Computed values

| crystal | symmetry | functional | result |
|---|---|---|---|
| SrAu2In5 | Immm | r2SCAN meta-GGA | closest Au–In contact distance 2.74 angstrom; closest Sr–Au contact distance 3.41 angstrom |
| C2 Sb1 Se1 Ti4 | P6̄m2, no. 187 | r2SCAN meta-GGA | closest Ti–C contact distance 2.16 angstrom; closest Ti–Se contact distance 2.62 angstrom; closest Ti–Sb contact distance 2.89 angstrom |
| Pd3Pt3B2 | Cmcm | r2SCAN meta-GGA | closest Pd–B contact distance 2.09 angstrom; closest Pt–B contact distance 2.12 angstrom |
| Au2 Ba1 Sb2 Sr1 | P3̄m1, no. 164 | r2SCAN+rVV10 | closest Au–Sb contact distance 2.74 angstrom; closest Sr–Au contact distance 3.43 angstrom; closest Ba–Sb contact distance 3.58 angstrom |
| Ca1 La14 Y1 | P4/mmm, no. 123 | r2SCAN meta-GGA | NN La–La separation 3.68 angstrom; closest La–Y contact distance 3.70 angstrom; closest Ca–La contact distance 3.80 angstrom |
| Cs3 Se6 U2 Y1 | C2/m, no. 12 | r2SCAN+rVV10 | closest Y–Se contact distance 2.90 angstrom; closest U–Se contact distance 2.96 angstrom; closest Cs–Se contact distance 3.57 angstrom |
| Ba3 Ga8 Ni3 | Immm, no. 71 | r2SCAN meta-GGA | closest Ni–Ga contact distance 2.36 angstrom; closest Ba–Ni contact distance 3.16 angstrom; closest Ba–Ga contact distance 3.28 angstrom |
| Bi2 Ga1 In5 | Pbam, no. 55 | r2SCAN+rVV10 | closest In–Ga contact distance 3.05 angstrom; closest Ga–Bi contact distance 3.10 angstrom; NN In–In separation 3.25 angstrom |
| Br3 Ga1 Li1 Na1 | P2₁/m, no. 11 | r2SCAN+rVV10 | closest Li–Br contact distance 2.49 angstrom; closest Na–Br contact distance 2.91 angstrom; closest Ga–Br contact distance 2.95 angstrom |
| Pd1 Ru6 V5 | Immm, no. 71 | r2SCAN meta-GGA | closest V–Ru contact distance 2.51 angstrom; closest Ru–Pd contact distance 2.72 angstrom |
| SrF | Fddd | r2SCAN meta-GGA | closest Sr–F contact distance 2.50 angstrom |
| Au1 Pd3 Sr4 | Pmm2, no. 25 | r2SCAN meta-GGA | NN Pd–Pd separation 2.82 angstrom; closest Pd–Au contact distance 2.83 angstrom; closest Sr–Pd contact distance 3.17 angstrom; closest Sr–Au contact distance 3.22 angstrom |
| Fe3 V13 | Amm2, no. 38 | r2SCAN meta-GGA | NN V–V separation 2.50 angstrom; closest V–Fe contact distance 2.52 angstrom |
| Cr2 Fe1 Pd8 | C2/m, no. 12 | r2SCAN meta-GGA | closest Cr–Pd contact distance 2.68 angstrom; closest Fe–Pd contact distance 2.68 angstrom; NN Pd–Pd separation 2.72 angstrom |
| In2 P2 Sr1 | R3̄m, no. 166 | r2SCAN+rVV10 | closest In–P contact distance 2.63 angstrom; closest Sr–P contact distance 3.06 angstrom |
| Fe1 Ge1 Mg2 Rh4 | P4/mmm, no. 123 | r2SCAN meta-GGA | closest Mg–Rh contact distance 2.61 angstrom; closest Rh–Ge contact distance 2.61 angstrom; closest Fe–Rh contact distance 2.63 angstrom |